First-principles data

We ran r2SCAN on the (112) facet of Cs2AlTi2BO8 (I-42d, tetragonal) and found that its surface formation energy is 0.7 J m-2.
When Cs2Ba2SbP (Cmm2) is calculated with r²SCAN+rVV10, the E_form is -0.9 eV per atom.
We ran r2SCAN on MnCo2Al3 (P4/mmm, tetragonal) and found that its mean atomic volume is 12 Å³ per atom.
We ran r²SCAN+U on K2BaNiO3 (P4/mmm, tetragonal) and found that its magnetic moment per atom is 0.0 μB per atom.
We ran r2SCAN on the (013) facet of orthorhombic Ni2Ge (NM calculation) and found that its surface formation energy is 1.5 J m-2.
When Cu4Si2SeS5 (Cm, monoclinic) is calculated with r2SCAN, the bulk modulus K is 85 GPa.
We ran r²SCAN+rVV10 on KY4Bi2Te3 (R-3m, rhombohedral) and found that its E_form is -1.4 eV per atom.
When Ta6Nb4O7 (P4/mmm, tetragonal) (reaction: uptake_O2) is calculated with the RPA on a reaction (on r²SCAN's orbitals, with some energies from r²SCAN) (remark: from its rivals), the energy released by reactive uptake of O2 in the random-phase approximation is 8.49 eV per molecule.
We ran r²SCAN+rVV10 on the (010) surface of CsNdCuTe3 (P21/m) (remark: perhaps lowered by a distortion) and found that its surface formation energy is 0.4 J m-2.
We ran TASK on HgZnI4 (I-4) and found that its theoretical band-gap energy is 2.8 eV.
When the (11-20) facet of MgPdO3 (R3c, rhombohedral) is calculated with r²SCAN+rVV10, the surface formation energy is 2.1 J m-2.
When CoSn-type PtTl is calculated with r2SCAN, the E_form is -0.2 eV per atom.
We ran r²SCAN+rVV10 on ZnGeN2 (I-42d) (temperature: 300) and found that its lattice thermal conductivity κ_L in the c direction at 300 K from the phonon BTE with the r2SCAN functional is 73.48 W/mK.
We ran Boltzmann equation in the hybrid HSE06 on BaLa3LuSi3O13 (P2_1, monoclinic) (temperature: 300) and found that its average lattice thermal conductivity at 300 K from the Boltzmann transport equation (HSE06) is 1.33 W/mK, its lowest principal lattice thermal conductivity (LTC) at 300 K from an HSE06 phonon BTE calculation is 1.19 W/mK, its lattice thermal conductivity anisotropy ratio κ_max/κ_min at 300 K (BTE, HSE06) is 1.25, its HSE06 average phonon linewidth-to-frequency ratio at 300 K is 3.4 % and its relative weight of the Wigner coherence term in κ_lat at 300 K (BTE with the HSE06 hybrid functional) is 35.41 %.
We ran r²SCAN+U on Cu2BeO4 (I41/amd) and found that its bulk modulus K is 122 GPa.
When Ni3InGa2 (P4/mmm, tetragonal) is calculated with PBEsol, the rigidity modulus is 54 GPa and the modulus of elasticity in tension is 146 GPa.
When MgCr2O4 (Fd-3m, cubic) (temperature: 300) is calculated with r2SCAN, the τ_4ph⁻¹/τ_tot⁻¹ for heat-carrying modes (r2SCAN-BTE, T = 300 K) is 4.8 % and the phonon MFP at 50% of cumulative κ_L at 300 K from the Boltzmann transport equation with r2SCAN is 222.8 nm.
When the (20-1) facet of InGa3S4 (P2_1/m, monoclinic) is calculated with r²SCAN+rVV10, the ionization potential (IP) is 5.6 eV.
We ran r2SCAN on Hf4Ta8BiSb2As (Pmm2) (no spin) and found that its theoretical density is 14.23 g cm⁻³, its E_coh is 6.49 eV per atom and its density of states at the Fermi level is 0.453 per eV per atom.
We ran HSE06 on LiCa5BiS2F10 (I4mm, tetragonal) and found that its theoretical band-gap energy is 1.2 eV.
When the (113) facet of Nb2MoTcB6 (Amm2, orthorhombic) is calculated with r2SCAN, the surface formation energy is 2.3 J m-2.
When Mn(BF4)F (C2/c) is calculated with r²SCAN+U, the mean atomic volume is 14 Å³ per atom.
When MgZn2Sb3 (P2_1/c, monoclinic) (temperature: 600, bands: hse06, carriers: holes, doping: 19) is calculated with AMSET without the carriers' screening of phonons (r²SCAN's bands fitted to HSE06's, with spin-orbit coupling), the p-type Seebeck coefficient S (10¹⁹ cm⁻³, 600 K, AMSET) is 368 μV/K, the maximum p-type power factor at 600 K from AMSET is 33.2 μW/(cm K²), the peak thermoelectric power factor (PF) for holes along the most favorable axis calculated with AMSET at 600 K is 48.6 μW/(cm K²), the ratio of the maximum p-type power factor along the best axis to the worst-axis power factor at the same carrier concentration (AMSET, 600 K) is 1.9 and the peak p-type ZT at 600 K with an assumed lattice thermal conductivity is 1.00.
We ran HSE06 on Li3GeSb3Te7 (R3) and found that its theoretical band-gap energy is 1.1 eV.